DFT results

[GGA-PBEsol] Zr adatom on W(211): nearest-neighbour distance to W at the preferred adsorption site = 2.70 Å, height above the topmost atom of the clean surface at the most stable adsorption site = 1.36 Å, Bader partial charge at the energetically preferred site = 0.85 e, magnitude of the Hirshfeld atomic spin population N↑ − N↓ of the adatom at the minimum-energy site = 0.00 Bohr magnetons